compound & space group & method & remark & net magnetic moment μ [Bohr magnetons per atom] \\
\hline
IrNiMnScY & C2 & r2SCAN meta-GGA & - & 0.00 \\
C15 BiAu$_{2}$ & - & r2SCAN meta-GGA & - & 0.00 \\
Ag$_{4}$Ca$_{3}$Si$_{3}$ & Cmc2$_{1}$ & r2SCAN meta-GGA & - & 0.00 \\
Pd$_{3}$Mg & P6$_{3}$/mmc & r2SCAN meta-GGA & - & 0.00 \\
Sc$_{2}$Si$_{5}$Sb$_{3}$ & R3m & r²SCAN+rVV10 & - & 0.00 \\
Sc$_{7}$Si$_{3}$ & R-3 & r2SCAN meta-GGA & the magnetic order is undecided & 0.16 \\
Cd$_{4}$Hg$_{8}$Ag$_{2}$Pd$_{4}$S$_{3}$ & P-4m2 & r²SCAN+rVV10 & - & 0.00 \\
Tc$_{4}$MnCu$_{2}$NaO$_{12}$ & Immm & r²SCAN+U+rVV10 & - & 0.00 \\
NbAgSiS$_{4}$ & Pmma & r²SCAN+rVV10 & - & 0.00 \\
SnZrGe & C2/m & r2SCAN meta-GGA & - & 0.00 \\
MoSc$_{2}$O$_{6}$ & P2$_{1}$2$_{1}$2$_{1}$ & r2SCAN meta-GGA & - & 0.00 \\
Sc3ZrN & P2/m & r2SCAN meta-GGA & the magnetic order is undecided & 0.20 \\
Cr$_{5}$C$_{2}$Se & Cmmm & r2SCAN meta-GGA & the magnetic order is undecided & 0.35 \\
InTi4O4 & C2/m & r2SCAN meta-GGA & the magnetic order is undecided & 0.01 \\
CdLu$_{2}$O$_{4}$ & Fd-3m & r2SCAN meta-GGA & - & 0.00 \\
CuAg$_{2}$F$_{6}$ & Pnnn & r2SCAN meta-GGA & the magnetic order is undecided & 0.12 \\
Ti$_{3}$LaBa$_{2}$H$_{3}$O$_{6}$ & P6$_{3}$/mmc & r2SCAN meta-GGA & - & 0.00 \\
NiAs-type BiRh & P6$_{3}$/mmc & r²SCAN+rVV10 & - & 0.00 \\
ordered Sr$_{0.2}$Ca$_{0.8}$O & I4/m & r2SCAN meta-GGA & - & 0.00 \\
FeSeCl7 & P1 & r²SCAN+U+rVV10 & - & 0.00 \\
AlSn2Se5F & Cm & r²SCAN+rVV10 & - & 0.00 \\
Sc$_{2}$NiLi$_{2}$O$_{5}$ & R3m & r2SCAN meta-GGA & the magnetic order is undecided & 0.20 \\
VTiHf$_{2}$As$_{2}$ & P-4m2 & r2SCAN meta-GGA & - & 0.00 \\
Fe$_{12}$Zr$_{2}$P$_{7}$ & P-6 & r2SCAN meta-GGA & the magnetic order is undecided & 0.00 \\